hydroxylated monoclinic ZrO$_{2}$($\bar{1}$11) surface (4.5 bridging OH/nm²), surface Zr atom (bonded to 7 O, and to Cl of the adsorbate; 1.1 Å below the adsorbate-free surface's top heavy atom) beside reacted Si(nPr)Cl3 (split into C3H7Cl2Si (on O and Zr) and Cl (on Zr)), coverage 0.75 per nm² | r²SCAN+rVV10 (remark: other products may be lower) | minimum Zr–O bond length: 2.16 Å | distance from Zr to its farthest bonded O neighbor: 2.38 Å | interatomic distance of the Zr-Cl bond (substrate to adsorbate): 2.68 Å